With HSE06, we obtain for interstitial H (charge 0; as H on metal; nearest metals Zn at 1.7 Å, Zn at 2.0 Å, Ga at 2.6 Å, Ga at 3.3 Å and In at 3.3 Å) in amorphous In-Ga-Zn-O (In:Ga:Zn = 1:1:2) (remark: not checked against measurements; a learned potential made the glass; the structure isn't a minimum in HSE06) a ½[ε(q+1/q) − ε(q/q−1)], positive if this form is never stable, counting only the hydride at -1 of 2.50 eV.
Calculations on interstitial H (charge 0; as H on metal; nearest metals In at 1.9 Å, Ga at 2.5 Å, In at 3.0 Å, Zn at 3.2 Å and In at 3.3 Å) in amorphous In-Ga-Zn-O (In:Ga:Zn = 2:1:1) with HSE06 (remark: not checked against measurements; a learned potential made the glass; the structure isn't a minimum in HSE06) yield a ½[ε(q+1/q) − ε(q/q−1)], positive if this form is never stable, counting only the hydride at -1 of 2.71 eV.
Calculations on an O vacancy holding one H (charge 0; as H on metal; the missing O was bonded to 2 In, 1 Ga and 1 Zn; nearest metals Ga at 1.8 Å, In at 2.0 Å, In at 2.5 Å, Zn at 2.6 Å and In at 3.2 Å) in low-density a-InGaZnO₄ (ρ = 5.53 g/cm³) with HSE06 (remark: not checked against measurements; a learned potential made the glass) yield an energy relative to the average of the two neighboring charge states (positive if this form is never stable) of 1.14 eV.
With HSE06, we obtain for an O vacancy holding one H (charge 0; as H on metal; the missing O was bonded to 2 In and 2 Zn; nearest metals In at 2.0 Å, Zn at 2.1 Å, Zn at 2.3 Å, In at 2.6 Å and Zn at 2.7 Å) in a-In-Zn-O (cation ratio In:Zn = 1:3) (remark: not checked against measurements; a learned potential made the glass; it may ionize in a larger cell) an energy relative to the average of the two neighboring charge states (positive if this form is never stable) of 0.94 eV.